Formula, Symmetry, System, Method, Remark, Base-10 logarithm of the solid solubility of chlorine at 100 °C in atoms per matrix atom, Base-10 logarithm of the solid solubility of chlorine at 400 °C in atoms per matrix atom, Base-10 logarithm of the solid solubility of chlorine at 800 °C in atoms per matrix atom
Ru2Al3, I4/mmm, "Cl_{i} center, under 1 bar of Cl2, if no compound forms", r2SCAN+rVV10 on rescaled r2SCAN geometries, not checked against measurements, -61.0, -36.2, -24.7